Simulation summary

| compound | symmetry | system | theory | remark | formation enthalpy [eV] |
|---|---|---|---|---|---|
| Mg₄Rh₂PtAu | #166 | neutral vacancy on the Pt sublattice, 32-atom simulation cell, with respect to the elemental phases | HSE06 hybrid DFT | doubtful: it includes the strain energy of another functional's geometry | 2.35 |
| MgTiGa₂ | #123 | neutral Ti antisite on the Ga site, 32-atom simulation cell, with respect to the elemental phases | r2SCAN meta-GGA | - | 0.88 |
| NbW3S4Se4 | P-6m2 | neutral Se vacancy (site 1 of 2), 36-atom cell, from the pure elements | r2SCAN+rVV10 | - | 3.12 |
| In3Ga3Al2P8 | P-4 | neutral Al vacancy (site 2 of 2), 32-atom cell, from the pure elements | r2SCAN meta-GGA | - | 5.38 |
| RuNi2Al3 | P-3m1 | neutral Ni vacancy, 36-atom cell, from the pure elements | HSE06 hybrid DFT | doubtful: it includes the strain energy of another functional's geometry | 1.06 |
| CdRhF₆ | #148 | neutral O in an interstitial position, 32-atom simulation cell, with respect to the elemental phases | r2SCAN+D3(BJ) | - | 1.78 |
| SrLaRu₂Ge₂ | #99 | neutral vacancy on the Sr sublattice, 24-atom simulation cell, with respect to the elemental phases | PET-OMat-S (machine-learned potential) | - | 1.86 |
| ScZr₄Zn₅ | #123 | neutral Zn antisite on the Zr site (site 2 of 2), 40-atom simulation cell, with respect to the elemental phases | PET-OMat-S (machine-learned potential) | - | 0.45 |
| Ta₄B₃Sn | #194 | neutral vacancy on the Ta sublattice (6-fold site), 48-atom simulation cell, with respect to the elemental phases | r2SCAN+SOC | doubtful: it includes the strain energy of another functional's geometry | 7.54 |
| Nb3Pd | Pm-3n | neutral H interstitial, 32-atom cell, Nb-rich | mBEEF | doubtful: it includes the strain energy of another functional's geometry | 0.00 |
| ordered Cs₁.₅Rb₀.₅AgP | #6 | neutral vacancy on the P sublattice (9-fold site), 32-atom simulation cell, with respect to the elemental phases | r2SCAN meta-GGA | doubtful | 3.06 |
| Nb₂V₅Mo₅ | #12 | neutral vanadium antisite on the Nb site, 36-atom simulation cell, with respect to the elemental phases | HSE06 hybrid DFT | doubtful: it includes the strain energy of another functional's geometry | -0.01 |
| Ti₃TaPt₂Al₆ | #44 | neutral vacancy on the Al sublattice (site 2 of 6), 24-atom simulation cell, with respect to the elemental phases | r2SCAN meta-GGA | - | 2.30 |
| LaNi₄Cu | #187 | neutral interstitial La, 36-atom simulation cell, with respect to the elemental phases | r2SCAN+rVV10 | doubtful: it includes the strain energy of another functional's geometry | 3.41 |
| LaHfP₂ | #166 | neutral interstitial P, 28-atom simulation cell, with respect to the elemental phases | DFT (PBEsol) | - | 2.52 |
| Na₄CdAs₂ | #166 | neutral vacancy on the Na sublattice (9-fold site), 28-atom simulation cell, with respect to the elemental phases | DFT (PBEsol) | - | 1.65 |